formula  symmetry  method  V/N [Å³ per atom]
YZn2  #227  r2SCAN+rVV10  18.5